Calculated properties

Within DFT-PBEsol, LaAgTi2O6 (P4/mmm) (remark: doubtful) is found to have a mh* (harmonic average over directions) of 1.518 m_0.
Within PET-OMat-S+D3(BJ) (machine-learned potential), In3Al3P4As2 (Cm) is found to have a bulk modulus B0 of 71 GPa.
Within HSE06@PBE, SnGe2SiO8 (Imm2) is found to have a computed Eg of 3.66 eV.
Within DFT-PBE, NaReS4 (I41/amd) is found to have a computed Eg of 0.48 eV.